Formula	Symmetry	System	Theory	Remark	Result
TiMo8	C2/m	(010) surface, 8.8 Å film	HSE06	-	density of states within about 0.2 eV of the Fermi level 0.627 states/eV per atom
Ba2LaO3	Immm	(0 1 0)-oriented surface, 10.6 Å thick film	rev-vdW-DF2	-	density of states within about 0.2 eV of the Fermi level 0.419 states/eV per atom
Al2GeMn	Cmcm	(0 0 1)-oriented surface, 7.9 Å thick film	HSE12	-	density of states within about 0.2 eV of the Fermi level 0.367 states/eV per atom; spin polarisation near the Fermi level 2.25 %; largest spin moment on one atom 3.276 μB
CuNbSn	Pnma	(0 0 1)-oriented surface, 11.8 Å thick film	r²SCAN+SOC	-	density of states within about 0.2 eV of the Fermi level 0.475 states/eV per atom
In2Ti	Cmmm	-	r²SCAN+SOC	-	density of states within about 0.2 eV of the Fermi level 0.467 states/eV per atom
SrZn2AlSi	I4mm	-	PBEsol	-	density of states within about 0.2 eV of the Fermi level 0.225 states/eV per atom; shear modulus (Hill average) 48.80 GPa; Young's modulus (Hill average) 117.4 GPa; elastic constant C11 118.1 GPa; elastic constant C12 29.28 GPa; elastic constant C13 42.27 GPa
Al2Hf3	-	(100)-oriented film, thickness of about 11 Å, with substitution of the outermost Al by Ga	r²SCAN	-	density of states within about 0.2 eV of the Fermi level 0.964 states/eV per atom
La6NiSn2	Fm-3m	(111) surface, 11.7 Å film	HSE06	-	density of states within about 0.2 eV of the Fermi level 1.047 states/eV per atom
AsSc3Te	P21/m	(0 1 0)-oriented surface, 7.9 Å thick film	TM	-	density of states within about 0.2 eV of the Fermi level 0.999 states/eV per atom
TaW2SnS8	Cm	sheet, 1 layer	rVV10	-	density of states within about 0.2 eV of the Fermi level 0.396 states/eV per atom
delafossite O2PdRh	-	(10-10)-oriented surface, 5.2 Å thick film	r²SCAN	-	density of states within about 0.2 eV of the Fermi level 0.537 states/eV per atom
Ge2Mg4PdPt	P-6m2	(11-20)-oriented surface, 8.8 Å thick film	r²SCAN	-	density of states within about 0.2 eV of the Fermi level 0.203 states/eV per atom
YGaI	P-3m1	sheet, 2 layers	SG4	-	density of states within about 0.2 eV of the Fermi level 0.260 states/eV per atom
Fe2MnNi2	P4/mmm	(1 1 0)-oriented surface, 6.9 Å thick film	r²SCAN	-	density of states within about 0.2 eV of the Fermi level 0.657 states/eV per atom; spin polarisation near the Fermi level -49.11 %; largest spin moment on one atom 4.195 μB
Ca2Pd2Sr	P4/mbm	(1 0 0)-oriented surface, 7.9 Å thick film	WC	doubtful	density of states within about 0.2 eV of the Fermi level 0.354 states/eV per atom
PdPtSTe3	P3m1	2D sheet, 1 ML	r²SCAN+D3(BJ)	doubtful: the average over energy may be far from the value at the Fermi level itself, and can even change the other way	density of states within about 0.2 eV of the Fermi level 0.539 states/eV per atom
Si4TiV	C2/m	(0 0 1)-oriented surface, 7.1 Å thick film	HSE06	-	density of states within about 0.2 eV of the Fermi level 0.248 states/eV per atom
Ga2PSb	C2/m	(010) surface, 7.3 Å film	r²SCAN	doubtful	density of states within about 0.2 eV of the Fermi level 0.385 states/eV per atom
HfPt2Si2	I4/mmm	-	HSE06	-	density of states within about 0.2 eV of the Fermi level 0.411 states/eV per atom
Hf2Ta2CN3	P-3m1	(11-20) surface, 6.1 Å film	PBEsol	-	density of states within about 0.2 eV of the Fermi level 0.498 states/eV per atom
ZrPtIn	F-43m	(110) surface, 4.5 Å film	PBEsol	-	density of states within about 0.2 eV of the Fermi level 1.208 states/eV per atom
Al2Ni3Zn	P4/mmm	(1 1 0)-oriented surface, 6.1 Å thick film	HSE06	-	density of states within about 0.2 eV of the Fermi level 0.287 states/eV per atom
NbPd3Zn2	P4/mmm	-	r²SCAN	-	density of states within about 0.2 eV of the Fermi level 0.378 states/eV per atom
IrSi3U	I4mm	(1 0 0)-oriented surface, 8.2 Å thick film	LDA	-	density of states within about 0.2 eV of the Fermi level 1.716 states/eV per atom; spin polarisation near the Fermi level 75.74 %; largest spin moment on one atom 1.924 μB